Calculated properties

r2SCAN shifted to the HSE06 gap gives orthorhombic AgLi₂SiF₈ (Cmmm) a refractive index at 589 nm (along a) of 1.44, a refractive index at 589 nm (along b) of 1.97 and a refractive index at 589 nm (along c) of 1.53.

r2SCAN+rVV10 gives SeS2 (C2) an electron mass (at 14° from c) of 0.24 m_e, an electron mass (along b) of 0.51 m_e and an electron mass (at 14° from the normal to the bc plane) of 1.4 m_e.

r²SCAN predicts that orthorhombic CrLa₃C₃ (Cmcm) has a reflectance (450 nm) of 39 %, a reflectance (550 nm) of 41 %, a reflectance (633 nm) of 42 % and a reflectance (650 nm) of 41 %.

r²SCAN gives monoclinic Zn₃Ag₂ (C2/m) a states at the Fermi level per eV per atom of its element (Ag 4d) of 0.029 and a states at the Fermi level per eV per atom of its element (Zn 3d) of 0.004.

r2SCAN shifted to the HSE06 gap gives monoclinic KCu₂Se₂O₁₀H₂ (C2/m) a refractive index at long wavelengths of 2.19, an electronic permittivity of 4.81, a refractive index at 589 nm of 1.34, a birefringence at long wavelengths of 1.232, a birefringence at 589 nm of 2.109 and an onset of direct absorption at 1 per μm of 1.53 eV.

r²SCAN gives tetragonal AcLiOBr₂ (P4/nmm) a nearest neighbours (Ac–O) of 2.47 Å and a nearest neighbours (Li–Br) of 2.53 Å.

r2SCAN+U+rVV10 gives monoclinic Fe₂AgRbCl₈ (C2/m) an electron mass (normal to the bc plane) of 24 m_e and an electron mass (along b) of 40 m_e.

r2SCAN+rVV10 gives triclinic C₄H₈N₁₀O₆ (P1̄) an energy of formation of -0.13 eV per atom.

r2SCAN+U predicts that triclinic V₉O₁₇ (P1̄) has an elastic constant (C24) of 2.9 GPa, an elastic constant (C25) of 10.9 GPa, an elastic constant (C26) of -16.9 GPa, an elastic constant (C34) of 21.1 GPa, an elastic constant (C35) of 6.0 GPa and an elastic constant (C36) of 9.8 GPa.

r2SCAN+rVV10 gives monoclinic NpIBr₆ (C2/m) a largest spin moment within a sphere of 2.35 μB.

r²SCAN predicts that Y2Ni3ZnGa4 (P-4m2) has a states at the Fermi level of 0.58 per eV per atom.

r²SCAN gives BaEuCl2F2 (P4mm) an electron density of states mass of 0.40 m_e, an effective density of conduction states at 300 K of 6.4e+18 per cm³, a distance to the next conduction band of its spin of 0.71 eV, a distance to the conduction bottom of the other spin of 0.09 eV, a hole density of states mass of 32 m_e and an effective density of valence states at 300 K of 4.4e+21 per cm³.

r2SCAN+rVV10 shifted to the HSE06 gap gives monoclinic OsTlH₂Br₈ (C2/m) a refractive index at long wavelengths of 2.57, an electronic permittivity of 6.61, a refractive index at 589 nm of 1.83, a birefringence at long wavelengths of 0.531, a birefringence at 589 nm of 0.930 and an onset of direct absorption at 1 per μm of 1.31 eV.

r2SCAN with spin–orbit coupling gives monoclinic cobalt dioxide (CoO₂) (C2/m) an orbital moments (spins along [1 0 −0.63], Co) of 0.069 μB, an orbital moments (spins along [1 0 −0.63], O) of 0.003 μB, an orbital moments (spins along [1 0 0.99], Co) of 0.010 μB and an orbital moments (spins along [1 0 0.99], O) of 0.001 μB.

r²SCAN predicts that tetragonal W₅SiB₂ (I4/mcm) has a permittivity at 633 nm (ε1) of -13 and a permittivity at 633 nm (ε2) of 19.

r2SCAN+rVV10 predicts that K5Cr2S6 (Cc) has an electrons per atom (filled shells, K 3p) of 6.0, a band centre from the valence band top (filled shells, K 3p) of -14.17 eV, an electrons per atom (filled shells, Cr 3d) of 4.8, a band centre from the valence band top (filled shells, Cr 3d) of -2.86 eV, an electrons per atom (filled shells, S 3p) of 4.9 and a band centre from the valence band top (filled shells, S 3p) of -2.88 eV.

r²SCAN predicts that Pd6BiTe (P4/mmm) has a plasma frequency of 3.40 eV, a rms Fermi velocity of 2.93 ×10⁵ m/s, a resistivity times mean free path of 14.8 ×10⁻¹⁶ Ω m², a lowest plasma frequency of 2.69 eV, a highest plasma frequency of 3.71 eV and a resistivity times mean free path along best axis of 13.3 ×10⁻¹⁶ Ω m².

r²SCAN gives ScHf2CuAu2Zn3 (Amm2) a unscreened plasma energy of free electrons of 3.56 eV, a least unscreened plasma energy over polarisations of 1.93 eV, a lowest plasmon of 13.20 eV, a plasmonic quality −ε1/ε2 at 633 nm of 0.10, a sunlight absorbed by an opaque piece of 42 % and a daylight through a 10 nm film of 22 %.

r2SCAN shifted to the HSE06 gap with spin–orbit coupling gives hexagonal Mo₃WTe₂Se₆ (P6̄m2) a refractive index at 589 nm (across c) of 4.70 and a refractive index at 589 nm (along c) of 3.59.

r²SCAN gives La3YAg4 (P4/mmm) a volume of 26.7 Å³ per atom.

r2SCAN+rVV10 gives tetragonal Bi₂SnLa₄Te (I4̄m2) an electrons per atom (filled shells, Sn 5p) of 3.0, a band centre from the Fermi level (filled shells, Sn 5p) of -0.98 eV, an electrons per atom (filled shells, Bi 6s) of 1.6, a band centre from the Fermi level (filled shells, Bi 6s) of -10.37 eV, an electrons per atom (filled shells, Bi 6p) of 3.7 and a band centre from the Fermi level (filled shells, Bi 6p) of -1.85 eV.

r2SCAN+rVV10 gives monoclinic ReRb₂Cl₄F₂ (C2/m) an electron density of states mass of 21 m_e, an effective density of conduction states at 300 K of 2.4e+21 per cm³, a distance to the next conduction band of its spin of 0.52 eV, a hole mass of 7.2 m_e, a hole density of states mass of 11 m_e and an effective density of valence states at 300 K of 8.6e+20 per cm³.

r²SCAN gives monoclinic In₂Zn₃La₂ (C2/m) an interband ε2 (3 eV) of 12 and an interband ε2 (5 eV) of 7.0.

r²SCAN predicts that rhombohedral NiTeF₂ (R3̄m) has a mean spins with what they induce (Ni) of 1.99 μB.